Computed values

With rev-vdW-DF2, we obtain for the CH3O/ScSi(010) adlayer (Sc/Si-terminated substrate, cell axes c < a < b) (1.16 nm² cell) (remark: not checked against measurements; the surface itself rearranges; the program warned about an electronic state; may be far too high, as forms that rebuild the surface were set aside) a coverage-dependent average formation energy per adsorbate, θ = 10.3 nm⁻², relative to CH4, H2O and H2 in the gas phase of -0.26 eV and a coverage-dependent average formation energy per adsorbate, θ = 12.0 nm⁻², relative to CH4, H2O and H2 in the gas phase of 0.06 eV.
With r2SCAN+rVV10//rev-vdW-DF2, we obtain for a Me-amd overlayer on the Rh(111) surface (1.01 nm² cell, Me-amd: N,N'-dimethylacetamidinate) (remark: not checked against measurements; the slab's lower magnetic state isn't used) a coverage-dependent average formation energy per adsorbate, θ = 1.0 nm⁻², relative to CH4, NH3 and H2 in the gas phase of 3.30 eV, a coverage-dependent average formation energy per adsorbate, θ = 2.0 nm⁻², relative to CH4, NH3 and H2 in the gas phase of 3.38 eV, a coverage-dependent average formation energy per adsorbate, θ = 3.0 nm⁻², relative to CH4, NH3 and H2 in the gas phase of 3.50 eV and a coverage-dependent average formation energy per adsorbate, θ = 4.0 nm⁻², relative to CH4, NH3 and H2 in the gas phase of 3.82 eV.
Calculations on OH overlayer on IrAl(110) with both Al and Ir exposed (1.02 nm² cell) with optB88-vdW//rev-vdW-DF2 (remark: not checked against measurements; the surface itself rearranges; lies above a mixture of thinner and denser layers in rev-vdW-DF2) yield an E_f per adsorbate at 9.8 nm⁻² (average, referenced to H2O(g) and H2(g)) of -0.74 eV.
With RPBE//rev-vdW-DF2, we obtain for adsorbed layer of N atoms on Si-terminated Mo5Si3(110) (1.01 nm² cell) (remark: not checked against measurements; the surface itself rearranges) an E_f per adsorbate at 14.9 nm⁻² (average, referenced to N2(g)) of -0.24 eV and an E_f per adsorbate at 17.9 nm⁻² (average, referenced to N2(g)) of -0.13 eV.